Calculated properties

r2SCAN gives Mg3Ir2Ga (space group Fd-3m) a ħω_p (intraband, unscreened) of 3.02 eV, a first (lowest) plasmon energy of 17.94 eV, a localized surface plasmon resonance quality factor −ε$_{1}$/ε$_{2}$ at 633 nm of 0.05, a total solar absorptance of an opaque surface of 43 %, a visible light transmittance of a 10 nm film of 25 % and an average imaginary part of the interband relative permittivity (800–2500 nm) of 33.
r2SCAN predicts that Zr2RhAl3 (space group R-3m) has a ħω_p (intraband, unscreened) of 3.59 eV, a lowest principal unscreened plasma frequency of 3.20 eV, a first (lowest) plasmon energy of 17.65 eV, a localized surface plasmon resonance quality factor −ε$_{1}$/ε$_{2}$ at 633 nm of 0.32, a total solar absorptance of an opaque surface of 41 % and a visible light transmittance of a 10 nm film of 28 %.
r2SCAN predicts that TiIrSn (space group #62) has a ħω_p (intraband, unscreened) of 2.77 eV, a lowest principal unscreened plasma frequency of 2.70 eV, a first (lowest) plasmon energy of 16.77 eV, a total solar absorptance of an opaque surface of 47 %, a visible light transmittance of a 10 nm film of 18 % and a spectral width of the indefinite-permittivity range of 0.00 eV.
r2SCAN predicts that LaCu$_{2}$Au (space group #63) has a ħω_p (intraband, unscreened) of 4.26 eV, a lowest principal unscreened plasma frequency of 3.38 eV, a first (lowest) plasmon energy of 11.88 eV, a localized surface plasmon resonance quality factor −ε$_{1}$/ε$_{2}$ at 633 nm of 0.42, a total solar absorptance of an opaque surface of 37 % and a visible light transmittance of a 10 nm film of 33 %.
r2SCAN gives Sc$_{4}$Au$_{5}$In (space group #123) a ħω_p (intraband, unscreened) of 4.77 eV, a lowest principal unscreened plasma frequency of 4.24 eV, a first (lowest) plasmon energy of 11.92 eV, a localized surface plasmon resonance quality factor −ε$_{1}$/ε$_{2}$ at 633 nm of 0.39, a total solar absorptance of an opaque surface of 39 % and a visible light transmittance of a 10 nm film of 38 %.
r2SCAN gives Mo$_{2}$IrPt (space group #25) a ħω_p (intraband, unscreened) of 5.80 eV, a lowest principal unscreened plasma frequency of 4.64 eV, a first (lowest) plasmon energy of 13.01 eV, a total solar absorptance of an opaque surface of 38 %, a visible light transmittance of a 10 nm film of 12 % and a spectral width of the indefinite-permittivity range of 0.00 eV.
r2SCAN predicts that ScHfAs$_{2}$ (space group #141) has a ħω_p (intraband, unscreened) of 4.92 eV, a lowest principal unscreened plasma frequency of 4.31 eV, a first (lowest) plasmon energy of 18.59 eV, a total solar absorptance of an opaque surface of 53 %, a visible light transmittance of a 10 nm film of 41 % and a spectral width of the indefinite-permittivity range of 0.00 eV.
r2SCAN gives LaY2Mg3Rh2Pt (space group Amm2) a ħω_p (intraband, unscreened) of 2.95 eV, a lowest principal unscreened plasma frequency of 2.52 eV, a first (lowest) plasmon energy of 11.71 eV, a localized surface plasmon resonance quality factor −ε$_{1}$/ε$_{2}$ at 633 nm of 0.16, a total solar absorptance of an opaque surface of 39 % and a visible light transmittance of a 10 nm film of 24 %.
r2SCAN gives YRh2Pt3 (space group Cmmm) a ħω_p (intraband, unscreened) of 5.16 eV, a lowest principal unscreened plasma frequency of 4.54 eV, a first (lowest) plasmon energy of 21.69 eV, a localized surface plasmon resonance quality factor −ε$_{1}$/ε$_{2}$ at 633 nm of 0.58, a total solar absorptance of an opaque surface of 30 % and a visible light transmittance of a 10 nm film of 22 %.
r2SCAN gives Ca$_{2}$AgZn$_{2}$ (space group #15) a ħω_p (intraband, unscreened) of 4.22 eV, a lowest principal unscreened plasma frequency of 3.85 eV, a first (lowest) plasmon energy of 9.99 eV, a localized surface plasmon resonance quality factor −ε$_{1}$/ε$_{2}$ at 633 nm of 1.5, a total solar absorptance of an opaque surface of 24 % and a visible light transmittance of a 10 nm film of 41 %.
r2SCAN predicts that NiCu$_{5}$ (space group #38) has a ħω_p (intraband, unscreened) of 6.44 eV, a lowest principal unscreened plasma frequency of 6.38 eV, a localized surface plasmon resonance quality factor −ε$_{1}$/ε$_{2}$ at 633 nm of 0.74, a total solar absorptance of an opaque surface of 28 %, a visible light transmittance of a 10 nm film of 27 % and a spectral width of the indefinite-permittivity range of 0.00 eV.
r2SCAN predicts that PuS (space group #166) has a ħω_p (intraband, unscreened) of 0.75 eV, a lowest principal unscreened plasma frequency of 0.41 eV, a first (lowest) plasmon energy of 13.47 eV, a localized surface plasmon resonance quality factor −ε$_{1}$/ε$_{2}$ at 633 nm of 0.16, a total solar absorptance of an opaque surface of 50 % and a visible light transmittance of a 10 nm film of 44 %.